Calculated properties

Compound; Space group; System; Theory; Remark; Calculated band gap [eV]
Pb5TaSb3O15; P3m1; -; GGA-PBEsol; -; 1.06
Ca4P2ClI; R-3m; -; HSE06; -; 2.44
Ti3TaTl2C2; P3m1; 1.5 GPa; r²SCAN; -; 0.00
V4MnRu; P4/mmm; -; BLYP; -; 0.00
IrPt2PdSi4; Pm; +2% equibiaxial strain in (010), other strain components zero; r²SCAN; -; 0.00
Mg2Hg6S5Se3; P3m1; -; HSE06; -; 0.41
HfNbS4; P-3m1; uniaxially strained by +1.6% along [1-100]; HISS; -; 0.00
Ca4SnTe5; I4/mmm; 3 GPa; GGA-PBEsol; -; 0.46
FeTeSe; P2/m; -; HSE06; -; 0.42
FeNi5; P4/mmm; under biaxial strain of +2% in the (001) plane; PBEsol+DMFT; -; 0.00
Os4Si3Ge3; C222; -; HSEsol; -; 1.35
Ni4In; Imma; -; PBEsol+SOC; -; 0.00
Ba3Tb2O5Cl2; I4/mmm; +2.4% equibiaxial strain in (110), other strain components zero; HSEsol; doubtful: the k-points may have missed a band edge, or a crossing of bands; 3.57
NaBiCl6; R-3m; -; GGA-PBEsol; -; 0.31
Cs2KIrO6; Fm-3m; -; SOGGA11-X; -; 3.21
CS14; R-3m; -; HSE06+D3; -; 3.63